Simulation summary

| Crystal | Symmetry | Case | Functional | Remark | Surface energy [J m⁻²] |
|---|---|---|---|---|---|
| nickel(II) metavanadate (010) surface | Amm2 | 8.0 Å film | HSE06 | - | 0.5 |
| Sc2PdAg (110) surface | P4/mmm | 9.4 Å film | vdW-DF3-opt2 | doubtful: it includes the strain energy of another functional's geometry | 1.3 |
| V7Mo2 (001) surface | C2/m | 8.5 Å film | r2SCAN | - | 2.9 |
| Hf5MoRu4 (101) surface | P4/mmm | 9.5 Å film | r2SCAN | - | 2.9 |
| MoRh2 (001) surface | Pnma | 8.2 Å film | HSE06 | doubtful: it includes the strain energy of another functional's geometry | 3.0 |
| WMoSi2 (110) surface | P4mm | 8.9 Å film | r2SCAN | - | 2.3 |
| Ti4Co3 (0001) surface | P6_3/m | 8.4 Å film | PBEsol | - | 2.4 |
| Cs2IrCl4Br2 | I4/mmm | (100) surface, 11.1 Å film | r2SCAN | - | 0.1 |
| Mg2Cd3SSe4 (11-20) surface | R3m | 4.2 Å film | HISS | doubtful: it includes the strain energy of another functional's geometry | 0.4 |
| RhCu3 (100) surface | I4/mmm | 5.5 Å film | vdW-DF3-opt1 | doubtful: it includes the strain energy of another functional's geometry | 2.1 |
| Ta5Cr (010) surface | Cmmm | 13.6 Å film | WC | doubtful: it includes the strain energy of another functional's geometry | 2.7 |
| Pt2GeBi | Pbcm | (010) surface, 10.9 Å film | r2SCAN | doubtful: it includes the strain energy of another functional's geometry | 0.7 |
| AgGa2AsSe2 (100) surface | I-4m2 | 6.0 Å film | r2SCAN+D4 | - | 0.7 |
| Ni6Cu5Al | Immm | (001) surface, 10.7 Å film | vdW-DF2 | doubtful: it includes the strain energy of another functional's geometry | 1.3 |
| PdAg4Zn5 (101) surface | P4/mmm | 9.1 Å film | r2SCAN | - | 1.2 |
| YTaN2O (100) surface | Pnma | 11.4 Å film | HSE06 | - | 1.6 |
| Pt3Sn4 (001) surface | C2/m | 16.2 Å film | WC | doubtful: it includes the strain energy of another functional's geometry | 0.9 |
| Sr2MgSb2 (100) surface | Cmc2_1 | 7.1 Å film | HISS | doubtful: it includes the strain energy of another functional's geometry | 0.8 |
| V3Mo2Ru (010) surface | Cmmm | 12.8 Å film | PET-MAD-S 1.6 (machine-learned potential) | - | 2.9 |
| Cu3Au-type Mn3Sb (111) surface | - | 6.5 Å film | r2SCAN | - | 1.2 |
| tetragonal CrB | I41/amd | (100) surface, 7.2 Å film | SevenNet-l3i5 (machine-learned potential) | - | 3.8 |
| CaH2F4 | Fddd | (010) surface, 10.1 Å film | LDA | doubtful: it includes the strain energy of another functional's geometry | 0.7 |
| ScZrTe (100) surface | P4/nmm | 12.2 Å film | vdW-DF | doubtful: it includes the strain energy of another functional's geometry | 1.0 |
| La2Ir (10-10) surface | P-3m1 | 7.3 Å film | PET-OMAD-S (machine-learned potential) | - | 0.9 |
| TaV2N | C2/m | (001) surface, 8.4 Å film | LDA | doubtful: it includes the strain energy of another functional's geometry | 4.0 |
| WRuCu2Al6 (010) surface | Amm2 | 6.4 Å film | HSE06 | doubtful: it includes the strain energy of another functional's geometry | 1.4 |
| MgBe2P2 | P-3m1 | (11-20) surface, 10.9 Å film | PBEsol | - | 1.0 |
| Mg3La3AuIn2 (10-10) surface | P-62m | 6.6 Å film | HSE06 | doubtful: it includes the strain energy of another functional's geometry | 1.1 |
| Ta6WMo | I4/mmm | (100) surface, 9.1 Å film | r2SCAN+SOC | doubtful: it includes the strain energy of another functional's geometry | 2.7 |
| IrPt3Ni3 | R-3 | (0001) surface, 8.6 Å film | r2SCAN | - | 1.8 |
| Ta2Ni3Zn (10-10) surface | P6_3/mmc | 12.6 Å film | PBEsol | - | 2.9 |
| Co5Ag3 | Imm2 | (100) surface, 3.9 Å film | EAM (force field) | - | 1.6 |